YInTe2 in P63/mmc, No. 194 was studied in HSE06, where its calculated smallest direct gap equals 1.57 eV and its calculated Eg^SOC equals 0.42 eV.
a (001)-oriented HfZr2O6 surface in P42/nmc, No. 137 was studied in r²SCAN, where its surface energy γ equals 1.35 J/m².
Within r²SCAN, a (101)-oriented Ca7PtTa16O48 surface in I4/mmm, No. 139 is found to have a surface energy γ of 1.46 J/m².
Li5Cd2GaGe2O10 in P21, No. 4 was studied in r²SCAN, where its incompressibility equals 86 GPa.
Hf2BBi2 in P-3m1, No. 164 was studied in r²SCAN, where its incompressibility equals 43 GPa.
a (001)-oriented RuSbS surface in P21/c, No. 14 was studied in r²SCAN, where its surface energy γ equals 1.18 J/m².
Within r²SCAN, TlSrHfSbO6 in F-43m is found to have a ΔHf of -2.48 eV atom⁻¹.
GaGeAsO6 in P312 was studied in r2SCAN+rVV10, where its mass per unit volume equals 6.17 g/cc, its energy above the convex hull of competing phases equals 35 meV/atom and its E_coh equals 4.76 eV atom⁻¹.